Calculated properties

| formula | case | functional | remark | Xe 3d5/2 core-level binding energy (CLBE, from the surface's pre-adsorption vacuum level, aligned to one measured peak) [eV] |
|---|---|---|---|---|
| bare β-Si3N4(0001) | Xe atom (bonded to Si of the surface) of reacted XeF2 (split into Xe (on Si) and 2 × F (on Si)), coverage 0.67 per nm² | r²SCAN ΔSCF on r²SCAN+rVV10 geometries | its lab check passed, but had no case like this; the surface is metastable, as it has a lower form; other products may be lower; less sure, as electrons probably drifted into a level that the hole pulls down | 676.50 |